Simulation summary

| Formula | Symmetry | Method | Result |
|---|---|---|---|
| LiCu$_2$O$_3$ | #59 | DFT (r2SCAN) | solar absorptivity of a planar surface 59 %; visible light transmittance of a film 200 nm thick 0.0 %; median-to-maximum ratio of the plasma frequencies along the three principal axes 0.21; optical reflectivity at a wavelength of 555 nm 38 %; quasi-static Q$_{LSPR}$ (−ε$_1$/ε$_2$) at 555 nm 0.00; ΔR between polarizations at 555 nm 24 points |
| LuPdAl | #189 | DFT (r2SCAN) | solar absorptivity of a planar surface 38 %; quasi-static Q$_{LSPR}$ (−ε$_1$/ε$_2$) at 532 nm 0.05; optical reflectivity at a wavelength of 532 nm 47 %; visible light transmittance of a film 10 nm thick 34 % |
| LiMg$_2$Pt | #225 | DFT (r2SCAN) | solar absorptivity of a planar surface 24 %; quasi-static Q$_{LSPR}$ (−ε$_1$/ε$_2$) at 633 nm 1.90; optical reflectivity at a wavelength of 633 nm 79 %; visible light transmittance of a film 10 nm thick 42 %; ΔR between polarizations at 633 nm 0 points; median-to-maximum ratio of the plasma frequencies along the three principal axes 1 |
| ScFeCoSi$_2$ | #119 | DFT (r2SCAN) | solar absorptivity of a planar surface 48 %; visible light transmittance of a film 200 nm thick 0.0 %; optical reflectivity at a wavelength of 633 nm 45 %; quasi-static Q$_{LSPR}$ (−ε$_1$/ε$_2$) at 633 nm 0.07; ΔR between polarizations at 633 nm 24 points |
| Li2Mg2In | R-3m | DFT (r2SCAN) | solar absorptivity of a planar surface 28 %; quasi-static Q$_{LSPR}$ (−ε$_1$/ε$_2$) at 250 nm 3.06; optical reflectivity at a wavelength of 250 nm 79 %; visible light transmittance of a film 10 nm thick 17 % |
| Li$_7$Sn$_2$ | #65 | DFT (r2SCAN) | solar absorptivity of a planar surface 52 %; quasi-static Q$_{LSPR}$ (−ε$_1$/ε$_2$) at 555 nm 0.00; optical reflectivity at a wavelength of 555 nm 53 %; visible light transmittance of a film 10 nm thick 23 %; ΔR between polarizations at 555 nm 11 points; median-to-maximum ratio of the plasma frequencies along the three principal axes 0.64 |
| LiCaGa | #62 | DFT (r2SCAN) | solar absorptivity of a planar surface 43 %; quasi-static Q$_{LSPR}$ (−ε$_1$/ε$_2$) at 350 nm 0.79; optical reflectivity at a wavelength of 350 nm 58 %; visible light transmittance of a film 10 nm thick 18 %; ΔR between polarizations at 350 nm 7 points; median-to-maximum ratio of the plasma frequencies along the three principal axes 0.98 |
| LiAuZn | #156 | DFT (r2SCAN) | solar absorptivity of a planar surface 26 %; quasi-static Q$_{LSPR}$ (−ε$_1$/ε$_2$) at 300 nm 0.27; optical reflectivity at a wavelength of 300 nm 42 %; visible light transmittance of a film 10 nm thick 25 %; ΔR between polarizations at 300 nm 29 points |